Computed values

## Rb6Br5 in C2/m
r²SCAN+rVV10 results
g(EF): 0.040 per eV per atom

## Sr2PtAu2 in C2/m
DFT-r2SCAN results
g(EF): 0.31 per eV per atom

## BaPd4In6 in I-42m
DFT-r2SCAN results
g(EF): 0.56 per eV per atom

## Sc2ZnSn in P4/mmm
DFT-r2SCAN results
g(EF): 0.57 per eV per atom

## La4BiAs2P in P2/m
r²SCAN+rVV10 results
g(EF): 0.041 per eV per atom

## CaPdAgAu in I-4m2
DFT-r2SCAN results
g(EF): 0.25 per eV per atom

## La5Pd2O12 in C2/m
DFT-r2SCAN results
g(EF): 0.38 per eV per atom

## Pd8Cu2Se in Immm
DFT-r2SCAN results
g(EF): 0.59 per eV per atom

## Sc3RuIn3Sn2 in P-62m
DFT-r2SCAN results
g(EF): 0.24 per eV per atom

## Cr2Ni6Ir in Fmmm
DFT-r2SCAN results
g(EF): 1.26 per eV per atom

## LaMgRh4 in F-43m
DFT-r2SCAN results
g(EF): 0.80 per eV per atom

## MgHf3Co4 in R-3m
DFT-r2SCAN results
g(EF): 0.34 per eV per atom